WSi$_2$ deposition via W(C$_6$H$_6$)$_2$(g) + 2 SiCl$_4$(g) + 4 H$_2$(g) → WSi$_2$(s) + 2 C$_6$H$_6$(g) + 8 HCl(g); optB88-vdW//rev-vdW-DF2 (remark: this method missed its lab check, putting depositions too far uphill); free energy of reaction, ΔG$_r$, at 300 °C and a partial pressure of 1 bar for each gas: 0.22 eV; free energy of reaction, ΔG$_r$, at 400 °C and a partial pressure of 1 bar for each gas: -0.25 eV